First-principles data

A Va_Np[0] center in tetragonal neptunium diarsenide [P4/nmm] (As-rich environment, 24 atoms per supercell) was studied in r2SCAN (remark: doubtful: it includes the strain energy of another functional's geometry), where its E_f equals 3.14 eV.

The (010) surface of LaCrS3 [Pnma] (7.5 Å film) was studied in AM05, where its largest atomic spin magnetic moment equals 2.981 μ_B.

monoclinic Ni3Cu7 (010) [C2/m] (7.1-Å-thick slab) was studied in MS-PBEl (remark: doubtful: it includes the strain energy of another functional's geometry), where its surface energy γ equals 1.91 J/m^2.

Within PET-MAD-S 1.6 (machine-learned potential), monoclinic SrY3Pd4 [Cm] is found to have a B0 of 67 GPa.

Within HSE06+D3(BJ), rhombohedral Te2Se [R3m] (remark: doubtful) is found to have an effective mass of electrons of 0.12 m_0.

A Na_Cu center in 2H-ScCuO2 [P63/mmc] (1-in-8 replacement) was studied in PBEsol, where its substitutional energy equals -1.23 eV.

tetragonal KNaMoO2F4 (100) [P4/nmm] (12.0-Å-thick slab) was studied in BEEF-vdW (remark: doubtful: the cells may differ in a second way, such as a distortion that only some of them made, so their differences needn't come from the stated change), where its calculated direct gap Eg,dir equals 3.035 eV.

Within PET-OMat-S (machine-learned potential), orthorhombic V5Ru3 [Cmmm] is found to have a Voigt–Reuss–Hill shear modulus of 103.1 GPa, an aggregate Young's modulus Y (VRH) of 268.9 GPa, an isotropic Poisson ratio (VRH) of 0.304, a polycrystalline longitudinal sound velocity of 6.525 km/s, a vt (polycrystal) of 3.461 km/s and a Debye characteristic temperature from elastic data of 484.2 K.